Simulation summary

* Al2NP (Pmn2_1): DFT (r2SCAN) lattice constant a 3.427 Å, lattice constant b 6.177 Å, lattice constant c 5.535 Å
* RhSn4 (P4/nbm), (101) face, film thickness 8.5 Å: DFT (r2SCAN) density of states within about 0.2 eV of the Fermi level 0.401 states/eV per atom
* Sc2ZrS3 (P6_3/mmc), neutral interstitial sulfur (S_i), 36-atom cell, chemical potentials of the pure elements: hybrid DFT (HSE06) (remark: doubtful: it includes the strain energy of another functional's geometry) defect formation energy 1.52 eV
* EuNiGe3 (I4mm), (100) face, film thickness 4.3 Å: hybrid DFT (HSE06) (remark: doubtful) density of states within about 0.2 eV of the Fermi level 0.410 states/eV per atom
* CaHOF (Pmn2_1), (100) face, film thickness 10.6 Å: DFT (r2SCAN) ionization potential 6.06 eV
* MnFeAl2 (I-4m2): MACE-MPA-0 (machine-learned potential) lowest optical phonon at the zone centre (negative if imaginary) 152.1 cm⁻¹
* L12 Ni3Si, titanium on the silicon site (Ti_Si), substitution level 1/8: hybrid DFT (HSE06) density of states within about 0.4 eV of the Fermi level 0.399 states/eV per atom
* Nb3Ni5Sb5 (C2), Mn substituting for Nb (site 1 of 2), 1 in 6: GAM (remark: doubtful) substitution energy 0.67 eV
* Mo3VSe4Te4 (P3m1): r2SCAN+rVV10 largest spin moment on one atom 1.115 μB
* Zr6NO (R32), S substituting for O, 1 in 4: DFT (PBEsol) density of states within about 0.4 eV of the Fermi level 0.731 states/eV per atom
* CaZnSbH (R3m), (11-20) surface, 8.6 Å film: mBEEF ionization potential 4.56 eV
* MoW2Mn6Si3 (C2/m): DFT (PBEsol) density of states within about 0.4 eV of the Fermi level 0.538 states/eV per atom, shear modulus (Hill average) 139.8 GPa, Young's modulus (Hill average) 360.8 GPa, highest zone-centre vibration of the computed cell 353.2 cm⁻¹, energy of mixing from WMn2Si and MoMn2Si in the P4/mmm structure 0.234 meV/atom, Poisson's ratio (Hill average) 0.290
* Sn3PtS8 (P2/m), sheet, 2L: DFT (LDA) electron affinity 4.97 eV
* RuPtNi2Al2 (P4mm): PBEsol+DMFT largest lasting moment of a d shell in the paramagnet 0.244 μB, largest instantaneous moment of a d shell 1.526 μB, mass enhancement of the quasiparticles 1.222
* CaNi2Ga2 (P4/nmm): hybrid DFT (HSE06) computed band gap 0.00 eV
* Pt7In (Fm-3m), Hg substituting for In, 1 in 4: DFT (r2SCAN) lattice constant a 7.954 Å, mean distance from the doped site to its 12 nearest neighbours 2.829 Å, change in volume per atom 0.066 %
* LaEu2Al6Ge6 (P-31m): PET-OMat-S (machine-learned potential) transverse speed of sound in a polycrystal 2.446 km/s, elastic Debye temperature 287.4 K
* Ag2CdSiSe2Te2 (Fmm2), arsenic on the tellurium site (As_Te), substitution level 1/8: DFT (PBEsol) density of states within about 0.4 eV of the Fermi level 0.162 states/eV per atom
* Mn3Si (Pmmn), (001) face, film thickness 4.2 Å: DFT (PBEsol) (remark: doubtful: the cells may differ in a second way, such as a distortion that only some of them made, so their differences needn't come from the stated change) net moment 0.12 μB per atom
* In2PAs (R3m), C substituting for P (site 1 of 4), 1 in 12: DFT (PBEsol) (remark: doubtful: it relaxed to a cell whose proportions differ from the given one's by over 8%) substitution energy 3.28 eV
* Sc3HfPd4 (R-3m): SevenNet-0 (machine-learned potential) volume 18.4 Å³ per atom
* ZrBrCl (R3m), sheet, 4L: BEEF-vdW cleavage energy 0.23 J/m²
* rock-salt CeSb, (110) face, film thickness 11.1 Å: hybrid DFT (HSE06) (remark: doubtful: it includes the strain energy of another functional's geometry) surface energy 1.04 J/m²
* Ca2Pd9Sb4 (P-3m1), neutral palladium monovacancy (V_Pd) (next to 3 Ca, 5 Pd and 3 Sb), 45-atom cell, chemical potentials of the pure elements: optB88-vdW (remark: doubtful: it includes the strain energy of another functional's geometry) defect formation energy 0.03 eV